Calculated properties

transition-state theory on r2SCAN+rVV10 gives TiI4 adsorbed on a full inhibitor layer of butanethiol (bound by BuSH → C4H9S* + ½ H2; 6.1 per nm²) on clean (111) facet of Cu (1.48 nm² supercell) (remark: not checked against measurements; with estimated vibrations) a log10 of the rate constant of molecular desorption in s⁻¹ (250 °C) of 12.8. transition-state theory on HSE06-D3(BJ)//r2SCAN+rVV10 gives SiH2I2 adsorbed on a full inhibitor layer of (dimethylamino)trimethylsilane (bound by SiMe3(NMe2) + H* → SiC3H9* + C2H7N; 2.8 per nm²), less one molecule per cell, on non-crystalline SiO2 with 4.1 surface OH groups per square nanometer (1.45 nm² supercell) (remark: not checked against measurements; one patch of a glass that a learned potential made; the slab has a lower form; with estimated vibrations) a log10 of the rate constant of molecular desorption in s⁻¹ (250 °C) of 11.5 and a log10 of the rate constant of molecular desorption in s⁻¹ (400 °C) of 12.7. transition-state theory on optB88-vdW//r2SCAN+rVV10 gives H2 adsorbed on TiN(111), with a full layer of O in the places of the next N, and H on one O in three, carrying the product of O-H* + Ru(acac)2(CO)2 → O-Ru(acac)(CO)2* + Hacac (1.62 nm² supercell) (remark: not checked against measurements; the precursor's own reaction is doubtful) a log10 of the rate constant of molecular desorption in s⁻¹ (150 °C) of 12.9, a log10 of the rate constant of molecular desorption in s⁻¹ (250 °C) of 12.9, a log10 of the rate constant of molecular desorption in s⁻¹ (350 °C) of 12.8 and a log10 of the rate constant of molecular desorption in s⁻¹ (450 °C) of 12.8. transition-state theory on HSE06-D3(BJ)//r2SCAN+rVV10 gives tetrakis(dimethylamido)hafnium adsorbed on a full inhibitor layer of isopropanol (bound by iPrOH + OH* → C3H7O* + H2O; 5.0 per nm²), less one molecule per cell, on non-crystalline HfO2 with 6.7 surface OH groups per square nanometer (1.19 nm² supercell) (remark: not checked against measurements; one patch of a glass that a learned potential made; with estimated vibrations) a log10 of the rate constant of molecular desorption in s⁻¹ (150 °C) of 11.5 and a log10 of the rate constant of molecular desorption in s⁻¹ (250 °C) of 13.0. transition-state theory on rev-vdW-DF2//r2SCAN+rVV10 gives dicarbonyl(methylcyclopentadienyl)(nitrosyl)molybdenum adsorbed on a full inhibitor layer of aniline (bound by aniline → C6H6N* + ½ H2; 2.7 per nm²), less one molecule per cell, on clean (110) facet of W (1.48 nm² supercell) (remark: not checked against measurements; with estimated vibrations) a log10 of the rate constant of molecular desorption in s⁻¹ (150 °C) of 11.0.